{"compound": "Al1 Mo3", "space_group": "Pm-3n, no. 223", "system": "interstitial boron (B_i) diffusion, rate-limiting transition state for 3D diffusion, B with 3 Mo and 2 Al neighbors", "method": "r2SCAN", "partial charge on boron from Bader analysis [e]": -1.33, "V_Bader(B) [Å³]": 11.2}
{"compound": "h-BN", "space_group": "P63/mmc", "system": "vacancy of B next to interstitial H, at the measured lattice, charge -2, atom: B with 4 N at 1.53 to 1.64 Å, 3.0 Å from the defect", "method": "r2SCAN", "ground-state Bader charge of B [e]": 2.24, "Bader charge difference Δq of B (defective minus pristine crystal) [e]": 0.02}